DFT results

At the r2SCAN level, the (21-34) twin boundary in hcp Ti (remark: not checked against measurements; r2SCAN puts another bulk phase lower; the boundary is a wide layer) shows a work of separation W_sep to relaxed, clean crystal surfaces of 3.43 J/m2.
According to r2SCAN, the Σ7 (111) twist grain boundary in rock-salt TiN (remark: not checked against measurements) has a work of separation W_sep to relaxed, clean crystal surfaces of 5.37 J/m2 and an ideal work of cleavage of the bulk crystal on the GB planes of 7.12 J/m2.
According to r2SCAN, a twin boundary on the (33-61) plane of WC-structure WC (remark: not checked against measurements) has a work of separation W_sep to relaxed, clean crystal surfaces of 4.19 J/m2 and an ideal work of cleavage of the bulk crystal on the GB planes of 8.53 J/m2.
According to r2SCAN, the Σ29 (423)[11-2] symmetric tilt grain boundary in bcc Ta (remark: not checked against measurements) has a work of separation W_sep to relaxed, clean crystal surfaces of 4.47 J/m2 and an ideal work of cleavage of the bulk crystal on the GB planes of 5.81 J/m2.
According to r2SCAN, the FCC Au grain boundary (Σ9, asymmetric tilt, axis [1-10], planes (771)/(-5-57)) (remark: not checked against measurements; a lower structure may exist; may depend on the cell's size) has a work of separation W_sep to relaxed, clean crystal surfaces of 1.66 J/m2.
At the r2SCAN level, the Σ31 (651)[-111] symmetric tilt grain boundary in bcc Fe (remark: not checked against measurements; r2SCAN probably overstates its magnetism; may depend on the cell's size) shows a work of separation W_sep to relaxed, clean crystal surfaces of 4.08 J/m2.
At the r2SCAN level, the Σ7 (321)[-111] symmetric tilt grain boundary in diamond-cubic C (remark: not checked against measurements) shows a work of separation W_sep to relaxed, clean crystal surfaces of 7.74 J/m2 and an ideal work of cleavage of the bulk crystal on the GB planes of 11.90 J/m2.
According to r2SCAN, the Σ3 (55-1)/(117)[1-10] asymmetric tilt grain boundary in rock-salt HfN (remark: not checked against measurements) has a work of separation W_sep to relaxed, clean crystal surfaces of 3.44 J/m2 and an ideal work of cleavage of the bulk crystal on the GB planes of 4.51 J/m2.
According to r2SCAN, the (33-62) TB in WC-type TaN (remark: not checked against measurements) has a work of separation W_sep to relaxed, clean crystal surfaces of 3.99 J/m2 and an ideal work of cleavage of the bulk crystal on the GB planes of 6.87 J/m2.
At the r2SCAN level, the Σ65 (970)[001] symmetric tilt grain boundary in bcc W (remark: not checked against measurements) shows a work of separation W_sep to relaxed, clean crystal surfaces of 5.50 J/m2 and an ideal work of cleavage of the bulk crystal on the GB planes of 7.54 J/m2.
At the r2SCAN level, the Σ11 [1-10] asymmetric tilt boundary with (554)/(-1-18) boundary planes in FCC Al (remark: not checked against measurements) shows a work of separation W_sep to relaxed, clean crystal surfaces of 1.61 J/m2 and an ideal work of cleavage of the bulk crystal on the GB planes of 2.09 J/m2.
At the r2SCAN level, the Σ25 (534)[11-2] symmetric tilt grain boundary in diamond-cubic Si (remark: not checked against measurements) shows a work of separation W_sep to relaxed, clean crystal surfaces of 2.40 J/m2 and an ideal work of cleavage of the bulk crystal on the GB planes of 3.24 J/m2.